Within optB88-vdW//rev-vdW-DF2, Ru(C6H6) adsorbed on the Ru(10-11) surface (remark: the same calculation in rev-vdW-DF2 missed its lab check) is found to have a formation energy with Ru(s), CH4(g) and H2(g) as reference states of 5.03 eV.
Within DD-PBE0, substitutional Cl at the O site in low-density amorphous InGaZnO4 (ρ = 5.24 g/cm³) (Fermi level at the conduction band edge, reference states ½Cl2 and ½O2, oxygen site with original nearest neighbors Ga (1.82 Å) and In (2.15, 2.19 Å)) (remark: a learned potential made the glass; not checked against measurements; one site in one model; includes a lasting rearrangement of the glass) is found to have a ΔEf (charge -1) of 1.93 eV.
Mo(CH2CHCH2)(CO) adsorbed on the Mo(111) surface was studied in r2SCAN+rVV10//rev-vdW-DF2 (remark: the same calculation in rev-vdW-DF2 missed its lab check), where its ΔE_form (ref. Mo(s), CH4(g), H2O(g), H2(g)) equals 2.61 eV.
Within RPBE//rev-vdW-DF2, NH2 adsorbed on the Rh(111) surface (remark: the same calculation in rev-vdW-DF2 missed its lab check) is found to have an E_form using NH3 gas and H2 gas as references of 0.08 eV.
BO adsorbed on the Ir(211) surface was studied in RPBE//rev-vdW-DF2 (remark: the same calculation in rev-vdW-DF2 missed its lab check), where its E_f [BH3(g)/H2O(g)/H2(g) reference] equals -2.00 eV.